Calculated properties

Calculations on the reaction O-H* + Mo(PhEt)2 → O-Mo(PhEt)(PhEt·H)* (Mo(PhEt)2 = bis(ethylbenzene)molybdenum) at a full inhibitor layer of (dimethylamino)trimethylsilane (bound by SiMe3(NMe2) + H* → SiC3H9* + C2H7N; 2.8 per nm²) on amorphous SiO2 surface bearing 4.1 OH groups per nm² (1.45 nm² periodic slab, gas held at 10 Pa) with transition-state theory on r2SCAN+rVV10 (remark: not checked against measurements; a spectator ligand has slipped on or left its metal; an unconfirmed saddle; one patch of a glass that a learned potential made; the product can fall back, so it assumes a further step that takes 1 s; the slab has a lower form; with estimated vibrations) yield a log10(net TOF / s⁻¹) at 150 °C, without competing reactions of -45.4, a log10(net TOF / s⁻¹) at 250 °C, without competing reactions of -39.7 and a log10(net TOF / s⁻¹) at 350 °C, without competing reactions of -35.8.